First-principles data

formula  space group  system  method  remark  surface energy [J/m2]
VHf2TaC4(11-20) surface  R-3m  d_slab = 4.7 Å  PET-OMAD-S (machine-learned potential)  -  3.6
IrAuSn4(101) surface  P4/mmm  d_slab = 15.0 Å  DFT-HSE06  doubtful: it includes the strain energy of another functional's geometry  0.6
Pb4S2SeTe(100) surface  C2/m  d_slab = 14.0 Å  PET-OMat-S (machine-learned potential)  -  0.4
GaAl3N2P2(11-20) surface  P3m1  d_slab = 5.2 Å  DFT-PBEsol  -  0.8
YAuCuSi2(100) surface  I-4m2  d_slab = 12.1 Å  PET-OMAD-S (machine-learned potential)  -  1.4
Ta3Pd(010) surface  Cmmm  d_slab = 11.0 Å  EAM (force field)  -  1.8
Mg5La2Y  I4/mmm  (110) surface, 12.9 Å film  PET-MAD-S 1.6 (machine-learned potential)  -  0.8
ScMnGe  P4/nmm  (001) surface, 13.4 Å film  BEEF-vdW  doubtful: it includes the strain energy of another functional's geometry  1.0
Co3Si  Pmmn  (100) surface, 5.9 Å film  DFT-HSE06  doubtful: it includes the strain energy of another functional's geometry  1.2
Ca3PdAl3Ge2(10-10) surface  P-62m  d_slab = 12.0 Å  PET-OMAD-S (machine-learned potential)  -  1.0
CoPt8(100) surface  I4/mmm  d_slab = 8.2 Å  EAM (force field)  -  2.5
CuZrP2(100) surface  P4/nmm  d_slab = 8.9 Å  PET-OMAD-S (machine-learned potential)  -  1.6
In3Al2P3Sb2(010) surface  Cm  d_slab = 4.2 Å  DFT-r2SCAN  -  0.5
HfNbMnCo(110) surface  F-43m  d_slab = 6.5 Å  optB88-vdW  doubtful: it includes the strain energy of another functional's geometry  2.5
LiN3 (lithium azide)  R-3m  (11-20) facet, d_slab = 6.5 Å  WC  doubtful: it includes the strain energy of another functional's geometry  0.3
PtPd3Ni4(100) surface  I4/mmm  d_slab = 3.8 Å  r2SCAN+rVV10  doubtful: it includes the strain energy of another functional's geometry  2.2
Si2C (disilicon carbide)  P2/m  (110) facet, d_slab = 7.7 Å  DFT-r2SCAN  -  1.7
Nb4RhPt3  P4/mmm  (110) surface, 5.9 Å film  PET-OMAD-S (machine-learned potential)  -  2.5
HfTaW2Si2(110) surface  Fmm2  d_slab = 6.5 Å  DFT-PBEsol  -  2.5
Ti2TaW2Mo4(100) surface  C2/m  d_slab = 19.1 Å  rVV10  doubtful: it includes the strain energy of another functional's geometry  3.3
NaLiCuF6(11-20) surface  P312  d_slab = 7.5 Å  DFT-r2SCAN  -  0.5
Mg3Au2Zn(101) surface  P4/mmm  d_slab = 9.4 Å  r2SCAN+SOC  doubtful: it includes the strain energy of another functional's geometry  1.1
NaP (sodium monophosphide)  P212121  (001) facet, d_slab = 15.1 Å  DFT-r2SCAN  -  0.4
Ba3ZnN2O(110) surface  P4/mmm  d_slab = 11.5 Å  SevenNet-0+D3(BJ) (machine-learned potential)  -  0.4
CdHg2SSe2  Cmc21  (100) surface, 12.8 Å film  HISS  doubtful: it includes the strain energy of another functional's geometry  0.2
Sn3P4(11-20) surface  R-3m  d_slab = 4.1 Å  r2SCAN+D3(BJ)-ATM  -  0.6
HgPb2Br4(001) surface  C2/m  d_slab = 14.4 Å  SOGGA  doubtful: it includes the strain energy of another functional's geometry  0.1
LaTaN2O  Pbcm  (010) surface, 8.4 Å film  DFT-PBEsol  -  1.4
TaNbWMo  F-43m  (110) surface, 4.5 Å film  DFT-PBEsol  -  3.0
InSnBi(100) surface  I4mm  d_slab = 5.4 Å  HSEsol  doubtful: it includes the strain energy of another functional's geometry  0.3
Mg2Ag2In(100) surface  P4/mbm  d_slab = 3.8 Å  PET-OMat-S (machine-learned potential)  -  0.7
Zr4NiCu(100) surface  I422  d_slab = 9.8 Å  EAM (force field)  -  2.1